Simulation summary

α-cristobalite SiO2(101) slab bearing 4.9 single silanols (≡Si-OH) per square nanometer of surface, band of the O-H stretch of weakly hydrogen-bonded OH bonded to Si (one mode per cell) at the reacting site after the step O-HfCl3* + MeNH2 → O-HfCl2(NHMe)* + HCl (earlier: HfCl4 binds at O-H and loses Cl as HCl), in-plane cell area of 1.6 nm² | DFT (PBEsol) (remark: not checked against measurements; another conformer than in r2SCAN+rVV10; the product may have lower forms; rough, from few k-points) | in-plane IR intensity per cell (x + y) 65 km/mol